First-principles data

We ran RPBE-D3//r2SCAN+rVV10 on SiMe3Cl adsorbed on amorphous SiO2 with 4.1 OH per nm² (coverage 0.69 per nm², intact) (remark: the same calculation in r2SCAN+rVV10 missed its lab check; one small patch, and a learned potential made the glass; the surface is metastable, as it has a lower form) and found that its adsorption energy E_ads (negative = exothermic) is -0.84 eV.
When SiCl4 on the fully Si–F terminated Si(111) surface (coverage 0.87 per nm², intact) is calculated with RPA+rSE@PBEsol//r2SCAN+rVV10 (remark: not checked against measurements; an idealized termination), the adsorption energy E_ads (negative = exothermic) is -0.25 eV.
We ran ωB97M-V//r2SCAN+rVV10 on SiMe3Cl adsorbed on fluorinated rutile SnO2(110), with 4.7 terminal F and 4.7 bridging F per nm² (coverage 0.78 per nm², intact) (remark: not checked against measurements; depends on the slab's thickness) and found that its adsorption energy E_ads (negative = exothermic) is -0.51 eV.
When fluorinated m-ZrO2(-111) (18.0 F/nm²) with adsorbed HF (coverage 0.75 per nm², intact) is calculated with RPBE-D3//r2SCAN+rVV10 (remark: not checked against measurements; the surface is metastable, as it has a lower form), the adsorption energy E_ads (negative = exothermic) is -0.30 eV.
We ran HSE06-D3//r2SCAN+rVV10 on SiMe3Cl adsorbed on bare α-Al2O3(0001) (coverage 0.73 per nm², intact) (remark: not checked against measurements; at best metastable, as a reacted form is lower in r2SCAN+rVV10) and found that its adsorption energy E_ads (negative = exothermic) is -1.31 eV.
We ran RPA+rSE@PBEsol//r2SCAN+rVV10 on AlMe2Cl adsorbed on β-Si3N4(10-10) with 4.5 NH2 and 4.5 NH per nm² (coverage 0.76 per nm², intact) (remark: not checked against measurements; counts from the monomer, though the vapour can be largely dimers) and found that its adsorption energy E_ads (negative = exothermic) is -1.88 eV.
When HfCl4 adsorbate on a clean TiO2(001) substrate (anatase phase) (coverage 0.78 per nm², intact) is calculated with r2SCAN+rVV10 (remark: not checked against measurements; the real surface's reconstruction is left out; a bond of the surface opens), the adsorption energy E_ads (negative = exothermic) is -4.10 eV.
When SiH3(NiPr2) on 4H-SiC(0001) terminated by one H atom per surface Si atom (coverage 1.02 per nm², intact) is calculated with HSE06-D3//r2SCAN+rVV10 (remark: not checked against measurements), the adsorption energy E_ads (negative = exothermic) is -0.54 eV.